MoO₂I₂ adsorbed on the Mo (321) facet; rev-vdW-DF2 (remark: this method missed its lab check); adsorption energy, with more negative values meaning stronger binding: -7.06 eV; reaction energy to form it from solid molybdenum and gaseous HI, H₂O and H₂: -7.64 eV
CoCp2 adsorbed on hydroxylated monoclinic HfO2(-111), with 2.3 terminal OH, 2.3 bridging OH and 2.3 H2O per nm², coverage 0.76 × 10¹⁴ cm⁻², molecular state; RPBE-D3//r²SCAN+rVV10 (remark: not checked against measurements); Ead (negative values indicate attraction to the surface): -0.69 eV
atomic N adsorbed on amorphous SiO2 with 4.1 F per nm², surface concentration 0.69E14 cm-2; rev-vdW-DF2//r²SCAN+rVV10 (remark: not checked against measurements; distant slab atoms move, so it may depend on the cell's size; one small patch, and a learned potential made the glass; the surface is metastable, as it has a lower form; a bond of the surface opens); Ead (negative values indicate attraction to the surface): -1.15 eV; adsorption energy relative to ½ N₂: 4.01 eV
CO on the N/Ti-terminated (100) surface of TiN; optB88-vdW//rev-vdW-DF2 (remark: the same calculation in rev-vdW-DF2 missed its lab check); adsorption energy, with more negative values meaning stronger binding: -0.89 eV; formation energy referenced to gas-phase CH₄, H₂O and H₂: 1.74 eV
SiF₂ adsorbed on the fluorinated α-Al₂O₃(0001) surface with a bridging F density of 15.3 nm⁻², coverage 0.73 × 10¹⁴ cm⁻², molecular state; r²SCAN+rVV10 (remark: not checked against measurements); Ead (negative values indicate attraction to the surface): -0.25 eV
SiCl₃F* on Si-terminated t-MoSi₂(112); optB88-vdW//rev-vdW-DF2 (remark: the same calculation in rev-vdW-DF2 missed its lab check); adsorption energy, with more negative values meaning stronger binding: -0.49 eV; formation energy ΔEf with respect to gaseous HF, SiH₄, HCl and H₂: -4.26 eV
aniline adsorbed on Si(111), with one H on each top Si atom, coverage 0.87 per nm², intact; rev-vdW-DF2//r²SCAN+rVV10 (remark: not checked against measurements); Ead (negative values indicate attraction to the surface): -0.41 eV
RuO₂ on N/Ru(0001) at an N precoverage of 5.9 atoms/nm², lateral cell area: 1.02 nm²; RPBE//rev-vdW-DF2 (remark: the same calculation in rev-vdW-DF2 missed its lab check on clean surfaces); adsorption energy, with more negative values meaning stronger binding: -2.90 eV; change in E_ads with respect to the pristine surface (positive = less strongly bound): 0.64 eV
Hf(OEt)4 adsorbed on 4H-SiC(0001), with one OH on each top Si atom, coverage 0.56 per nm², intact; rev-vdW-DF2//r²SCAN+rVV10 (remark: not checked against measurements; an idealized termination; counts from the monomer, though the vapour can be largely dimers; at best metastable, as a reacted form is lower in r2SCAN+rVV10); Ead (negative values indicate attraction to the surface): -1.05 eV
H₂Se adsorbate on NH₂/NH-terminated β-Si₃N₄(0001) (6.0 NH₂ nm⁻², 6.0 NH nm⁻²), coverage 0.67 × 10¹⁴ cm⁻², molecular state; r²SCAN+rVV10 (remark: not checked against measurements; at best metastable, as a reacted form is lower in r2SCAN+rVV10); Ead (negative values indicate attraction to the surface): -0.32 eV
MoO₂Cl₂ over fluorinated rutile TiO₂(110) bearing F at 5.2 nm⁻² in terminal and 5.2 nm⁻² in bridging sites, coverage 0.87 × 10¹⁴ cm⁻², molecular state; rev-vdW-DF2//r²SCAN+rVV10 (remark: not checked against measurements; depends on the slab's thickness; the surface is metastable, as it has a lower form); Ead (negative values indicate attraction to the surface): -0.31 eV
NO/(2×2)-O/Ir(111) with a quarter monolayer of fcc-site O, coverage 0.98 × 10¹⁴ cm⁻², molecular state; vdW-DF2 (remark: not checked against measurements); Ead (negative values indicate attraction to the surface): -1.72 eV